Computed values

r²SCAN predicts that Ba$_2$UO$_3$N (Immm) has a formation energy of -2.85 eV/atom. r2SCAN+U gives BeMoF5 (C2/c) an electron density of states mass of 7.1 m_e, an effective density of conduction states at 300 K of 4.8e+20 per cm³, a distance to the next conduction band of its spin of 0.43 eV, a hole mass of 50 m_e, a hole density of states mass of 27 m_e and an effective density of valence states at 300 K of 3.6e+21 per cm³. r²SCAN predicts that Zr$_2$NiGeSi (C2/m) has a plasma frequency of 2.77 eV, a rms Fermi velocity of 2.73 ×10⁵ m/s, a resistivity times mean free path of 21.5 ×10⁻¹⁶ Ω m², a lowest plasma frequency of 2.64 eV, a highest plasma frequency of 2.90 eV and a resistivity times mean free path along best axis of 20.2 ×10⁻¹⁶ Ω m². r²SCAN gives YCuSnSe3 (P21/m) an electrons per atom (filled shells, Se 4p) of 4.7 and a band centre from the valence band top (filled shells, Se 4p) of -2.79 eV. r²SCAN gives MnAsSe (P21/c) a states at the Fermi level of 0.23 per eV per atom. r²SCAN predicts that ScRhAl (Imma) (remark: metallic, and in good metals electrons carry most of the heat) has a bulk over shear modulus of 2.11, a longitudinal sound speed of 6.25 km/s, a transverse sound speed of 3.37 km/s, a mean sound speed of 3.76 km/s, a Debye temperature of 439 K and a minimum lattice thermal conductivity of 1.1 W/(m K). r²SCAN predicts that La$_3$InGe$_2$ (Immm) has a resistivity times mean free path along worst axis of 53.2 ×10⁻¹⁶ Ω m² and a spin polarisation of current of 20 %. r²SCAN gives Ba$_4$CaZn$_5$ (P4/mmm) a width of hyperbolic range of 0.00 eV and a mean interband ε2 from 800 to 2500 nm of 26.